We ran DFT-PBEsol on Si at the P position (Si_{P}) in a sheet of MgPSe3 (with 12.5% silicon) (remark: doubtful) and found that its vacuum work function is 6.13 eV. We ran M06-2X on the neutral Cr self-interstitial (Cr_{i}) in cesium chromium selenide (CsCr5Se8) [C2/m, #12] (calculated in a cell of 28 atoms) (remark: doubtful) and found that its computed largest energy gap near the Fermi level is 2.475 eV and its computed ε(lowest unoccupied) − ε(highest occupied) is 2.475 eV. When the (10-10) surface of NiAs-type NbS [P63/mmc] (11.3 Å film) is calculated with DFT-r2SCAN, the average nearest-neighbor distance ⟨dNN⟩ is 2.451 Å, the vertical distance between the film's topmost and bottommost nuclei is 10.52 Å and the minimum distance between any two atoms is 2.351 Å. We ran HISS on the (10-10) surface of CoPtF6 [R-3] (7.2 Å film) and found that its ionization potential (IP) is 9.02 eV. We ran TM on CuF6Si [P-1, #2] and found that its largest local magnetic moment (spin contribution) is 0.804 μB. When AsBa2MgSb [Cmc21, #36] is calculated with PET-MAD-S 1.6 (machine-learned potential), the VRH shear modulus G is 19.96 GPa, the Young's modulus (Voigt–Reuss–Hill average) is 49.82 GPa, the ν (Hill average) is 0.248, the isotropic aggregate VP is 3.566 km s⁻¹, the aggregate shear-wave velocity VS is 2.064 km s⁻¹ and the Debye temperature derived from elastic moduli is 208.2 K. We ran r2SCAN+rVV10 on a free-standing 2D crystal of Hf2S5SeTi [Cm, #8] (1-layer) and found that its ΔHf is -1.65 eV atom⁻¹. When Sn substituting for Bi (site 3 of 4) in BiBr [P-1] (1 in 16) is calculated with r2SCAN+D3(BJ), the lattice constant a is 4.264 Å, the b lattice parameter is 7.062 Å, the unit-cell parameter c is 19.62 Å, the average nearest-neighbor distance at the 3-coordinate dopant site is 2.939 Å and the relative variation of the volume per atom is 0.128 %.